Simulation summary

We ran GGA-PBEsol on a (10-10) slab of Zr6Ga2Al (~13 Å thick, indexed on the ordered crystal's axes) and found that its work function is 3.78 eV. We ran optB88-vdW on an Al_Sr^0 center in orthorhombic SrAl (Cmcm, no. 63) (32-atom simulation cell, Al-rich chemical potentials) (remark: doubtful: it includes the strain energy of another functional's geometry) and found that its defect formation energy is -0.06 eV. We ran MS0 on a Ca_Sr center (8-fold site) in orthorhombic Sr3Sn2O7 (Cmcm, no. 63) (1 in every 6 substituted) (remark: doubtful: it includes the strain energy of another functional's geometry) and found that its substitution energy is 0.05 eV. We ran r²SCAN on K substituting for Sr in SrAu4In (F-43m) (25% K) and found that its extinction coefficient at 193 nm is 1.484. We ran GGA-PBEsol on monoclinic La8AgCu2(110) surface (C2/m, no. 12) (t_film = 5.0 Å) and found that its density of states within about 0.2 eV of the Fermi level is 1.842 states/eV per atom. When a V_La^0 center in orthorhombic LaSeCl (Pnma, no. 62) (cell size N_atoms = 24) is calculated with r²SCAN, the mean outward shift of the defect site's first shell of neighbours is 0.133 Å and the largest shift of a host atom is 0.856 Å. We ran GGA-PBEsol on monoclinic Ga2Se3S2 (Cm, no. 8) (remark: doubtful: the cell and its end members may not have kept one structure) and found that its energy of mixing from Ga2Se5 and Ga2S5 in the I4/m structure is -26.40 meV/atom. We ran r2SCAN+rVV10 on a V_Mg^0 center in tetragonal MgScNO (P4/mmm, no. 123) (32-atom supercell, referenced to the pure elements) (remark: doubtful: it includes the strain energy of another functional's geometry) and found that its defect formation energy is 6.20 eV. When Lu substituting for Y in MgYCu (P-62m) (5.56% Lu) is calculated with DFT-LDA, the density of states within about 0.4 eV of the Fermi level is 0.866 states/eV per atom. When CoPd2Al3 (P4/mmm) is calculated with r²SCAN, the volume is 13.3 Å³/atom. When a neutral Cu interstitial in CuSbF6 (Fm-3m) (32-atom cell, from the pure elements) is calculated with r2SCAN-L (remark: doubtful: it includes the strain energy of another functional's geometry), the defect formation energy is 1.80 eV. We ran PBEsol+D3 on an In_i^0 center in trigonal In6Ga2Se7S (P3m1, no. 156) (48-atom supercell, referenced to the pure elements) (remark: doubtful: it includes the strain energy of another functional's geometry) and found that its defect formation energy is 0.95 eV. When a Cu_Mg center in rhombohedral Mg3Al2Se6 (R3, no. 146) (1 in every 9 substituted) is calculated with HSE, the calculated widest gap near the Fermi level is 1.882 eV, the calculated gap between filled and empty levels is 1.231 eV, the net spin moment of the cell is 1 μB and the largest spin moment on one atom is 0.320 μB. When a Ga_Ge center (site 2 of 3) in hexagonal ZrMn6Ge6 (P6/mmm, no. 191) (16.7% Ga doping) is calculated with GGA-PBEsol, the density of states within about 0.4 eV of the Fermi level is 0.630 states/eV per atom, the spin polarisation near the Fermi level is 25.47 %, the net spin moment of the cell is 11.32 μB and the largest spin moment on one atom is 1.999 μB. We ran GGA-PBEsol on a Ge_P center (next to 2 Al, 1 Ga and 1 P) in monoclinic GaAlP2 (C2/m, no. 12) (1 in every 16 substituted) and found that its substitution energy is 1.45 eV. When monoclinic Sb6Se6TeS2 (Cm, no. 8) is calculated with HSE06+D3, the volume is 27.5 Å³/atom. We ran vdW-DF3-opt1 on orthorhombic K2SiAs2 (Ibam, no. 72) and found that its calculated band gap is 0.97 eV. When a S_P center (site 2 of 3) in orthorhombic In7P3As3Sb (Imm2, no. 44) (1 in every 6 substituted) is calculated with HSE (remark: doubtful: it includes the strain energy of another functional's geometry), the substitution energy is 0.28 eV. We ran MS-B86bl on a (0001) slab of Sc4Ir2Si (about 15 Å thick, orientation given in the ordered crystal's axes, with yttrium in place of the outermost scandium) and found that its work function is 2.17 eV. When cubic Nb3Ga2C(001) surface (P4_132, no. 213) (t_film = 3.5 Å) is calculated with HSE, the calculated band gap is 0.00 eV. We ran SCAN on a neutral P-on-Ga antisite (next to 4 Sb) in In2Ga2PSb3 (Amm2) (32-atom cell, from the pure elements) (remark: doubtful: it includes the strain energy of another functional's geometry) and found that its defect formation energy is 1.67 eV. When tetragonal MoP(110) surface (I4_1md, no. 109) (t_film = 4.5 Å) is calculated with HSE (remark: doubtful: it includes the strain energy of another functional's geometry), the surface energy is 2.22 J/m2. In experiments on bulk ZnTa2O6 (Pbcn), the band gap is 4.36 eV. When the (100) surface of ZnTa2O6 (P42/mnm) (9.5 Å film) is calculated with HSE, the calculated smallest direct gap is 5.091 eV. We ran r²SCAN on In substituting for Al in ZrRhAl2 (P4/mmm) (1 in 16) and found that its substitution energy is 1.02 eV.